Calculated properties

amorphous In-Ga-Zn oxide (In:Ga:Zn = 1:3:2), O atom (bonded to 3 Ga; 2.92 Å from the defect) at interstitial H (charge -1; as a hydroxyl; nearest metals Ga at 2.5 Å, Zn at 2.5 Å, Ga at 2.6 Å, In at 3.0 Å and Zn at 3.4 Å) by LAK on r2SCAN geometries (remark: such values missed their lab check; a learned potential made the glass; metals trap two of the electrons, and in HSE06 such forms are almost never as stable as charge +1) => ¹⁷O quadrupole coupling constant (C_Q) 5.04 MHz
monoclinic ZrO2 (space group P21/c), C on O's site, charge +2, spin 1, on the O site with 3 Zr at a mean 2.09 Å, about C1 symmetry, nucleus: O with 4 Zr at 2.13 to 2.32 Å, 2.58 Å from the atom with the most spin by DD-PBE0 on HSE06 geometries (remark: this charge is never the stable one; the ground state is unsure) => ¹⁷O A_iso -11.0 MHz, anisotropic ¹⁷O hyperfine coupling constant b (A∥ = a + 2b) -2.90 MHz, CQ(¹⁷O) -0.98 MHz, net spin within the atom's Voronoi cell 0.040 electrons
monoclinic HfO2 (space group P21/c), interstitial Ru, charge -1, spin 1/2, about C1 symmetry, nucleus: Hf with 7 O at 2.04 to 2.24 Å, 4.48 Å from the atom with the most spin by r2SCAN on HSE06 geometries (remark: hardly checked against measurements for such a metal; this charge is never the stable one; the isotropic part lacks core polarization) => A_iso(¹⁷⁷Hf) 21.7 MHz, axial hyperfine constant b of hafnium-177 with A∥ = a + 2b 1.82 MHz
Mo(acac)2* → Mo(CH3C(O)CHC(CH2)O)(acac)* + H* on Mo(321), acac: acetylacetonate by RPBE//rev-vdW-DF2 (remark: this method puts whole depositions too far uphill) => energy change of the surface reaction, each species adsorbed on its own -0.78 eV